rev-vdW-DF2 gives the band of the symmetric N-H stretch of hydrogen-bonded NH2 bonded to Si (one mode per cell) at the reacting site after the step N-H* + SiMe3(NMe2) → N-SiMe3* + HNMe2 on β-Si3N4(10-10) with 4.5 NH2 and 4.5 NH per nm² (1.3 nm² cell) (remark: not checked against measurements; the product may have lower forms) an infrared intensity per cell for polarization perpendicular to the surface of 3.1 km/mol. PBE0-D3(BJ)/SMD//B3LYP-D4 gives Ti-O bond scission by aqueous HF2⁻ in Ti(OSiH3)2(OH)-OSiH3 (a model cluster for Ti silicate) (3 additional explicit water molecules, 1 M etchant, pathway in which the metal first binds the incoming group) (remark: this method missed its lab check; the change with temperature is unreliable; rough, as its top isn't a saddle; the metal has fewer neighbors than in many solids, so may react far more easily than its film; the metal may hold too few waters; ωB97M-V's barriers on metals are below measured ones; forms with a further bridge, which can be much lower, were left out) a lg(k/s⁻¹) per bond from Eyring theory at 80 °C and c(etchant) = 1 mol/L of 6.0. optB86b-vdW gives the antiparallel heterobilayer of CdCl2 (top) and ZrSe2 (bottom) at the halfway point of the slide from AbC AcB to AbC BaC (registry given bottom first, anions in caps, strained to a shared lattice constant a) (remark: not checked against measurements; sensitive to the choice of valence shells) a stacking energy ΔE_stack relative to the AbC AcB registry of 17.42 meV per unit cell and a d_int (distance between the layers' facing atomic planes) of 3.168 Å. r2SCAN+rVV10//rev-vdW-DF2 gives the reaction SiFN(CH3)2* → N(CH3)2* + SiF* on Mo/Si-terminated tetragonal MoSi2(110) (remark: not checked against measurements) an energy of reaction with all species adsorbed separately of 0.56 eV. r2SCAN ΔSCF on r2SCAN+rVV10 geometries gives a C atom (in C4H10Ga; bonded to 2 H, C and Ga; one of 2 alike) of the adsorbed product of the step GaEt3 → GaEt2* + Et* on bare TiN(100) (coverage 0.86 per nm²) (remark: its lab check passed, but had no case like this; the product may have lower forms) a BE(C 1s) relative to the Fermi edge with single-line experimental calibration of 284.16 eV. r2SCAN+rVV10 gives the etch step CH2F2(g) → CH2 (on 1 N) + 2 F (each on 1 Al), with the surface's Al-N formed, and Al-N parted (CH2F2 breaking its C-F bond) on uncovered AlN (10-10) crystal face (0.93 nm² supercell) (remark: not checked against measurements; crowded by its periodic images) an adsorption energy ΔE_ads of the unreacted species (more negative = more strongly bound) of -1.02 eV and a product energy relative to the separated reactants of -5.70 eV. ωB97M-V/SMD//B3LYP-D4 gives the third transition state in the aqueous cleavage of the Hf-N bond of Hf(OH)3-NHHf(OH)3 (a cluster model of the oxidised surface of a nitride of Hf) by H2O2 (keeping its O-O bond) (3 further explicit waters, etchant at 1 mol/L, a path on which the metal first binds the new group; at this point: H transfer) a Wiberg bond order (WBO) of the hafnium–nitrogen bond to the leaving group of 0.46, a q_IAO(central Hf) of 1.66 e and an IAO charge q(N) of the leaving atom of -1.00 e. one-shot HSE06 on r2SCAN+rVV10 orbitals and geometries predicts that a freestanding Hf0.5Zr0.5O2 membrane with (-111) faces and 6 cation layers, derived from the monoclinic P21/c polymorph (Hf and Zr in alternate planes, with 2 H2O taken up on each face, doped with 2 La for Hf and 1 O vacancy per 44 Å² cell, dopants in the outermost cation layer at the face with the higher vacuum level before doping) (remark: the same calculation in r2SCAN+rVV10 missed its lab check; includes a lasting rearrangement of the host) has a segregation energy relative to the film center (negative if favorable) of -1.186 eV per La.